Ru2Co11NiZn2 [I4/mmm]
functional: GGA-PBEsol
unit-cell edge length a: 5.004 Å
unit-cell parameter c: 14.01 Å
crystal density: 9.847 g/cm³
average nearest-neighbour interatomic distance: 2.481 Å
minimum first-shell coordination distance d_min of Zn: 2.499 Å
longest Zn–neighbour distance in the first coordination sphere: 2.502 Å

tantalum sulfide TaS2 [Pa-3]
functional: HSE06+D3(BJ)
remark: doubtful: it includes the strain energy of another functional's geometry
energy relative to the P-6m2 phase: 471.9 meV atom⁻¹

lanthanum ruthenium zinc carbide LaRu2Zn2C [P4/mmm]
functional: r2SCAN+rVV10
atomic volume: 15.6 Å³ per atom

intermetallic PtPdNi5 [Imm2]
functional: EAM (force field)
bulk modulus B0: 184 GPa

Sn [R-3m]
functional: r²SCAN
crystal density: 7.255 g/cm³
average nearest-neighbour interatomic distance: 3.316 Å
unit-cell edge length a: 3.416 Å
unit-cell parameter c: 24.20 Å
Sn-site bond length averaged over the 12 nearest neighbours: 3.375 Å
measured: Sn (white, I41/amd): density 7.304 g/cm³ (293.15 K)

Ag7Cu [P4/mmm], -1% biaxial strain in the (110) plane
functional: r²SCAN
atomic volume: 16.5 Å³ per atom

SrCoCdGa2 [P4/mmm]
functional: TM
density of states within about 0.2 eV of the Fermi energy: 0.718 states/eV per atom

zinc-blende MgSe [F-43m]
functional: PBEsol+D3(BJ)
atomic volume: 25.4 Å³ per atom

ordered Cd0.4Hg0.6S0.4Se0.6 [Cm]
functional: r²SCAN
formation enthalpy: -0.43 eV atom⁻¹

C20H17N3O3 [P1]
functional: HSE06+D3
remark: doubtful
orientationally averaged effective hole mass (harmonic average): 7.764 mₑ

intermetallic AuZn8 [I4/mmm]
functional: rMS-RPBEl
calculated E_gap: 0.00 eV

intermetallic Fe5CoGa2 [Pbam]
functional: r²SCAN
magnetic moment: 1.79 Bohr magnetons per atom